Computed values

| Crystal | Space group | Theory | V/N [Å³ per atom] |
|---|---|---|---|
| CrAsO4 | I41md | HSE | 9.5 |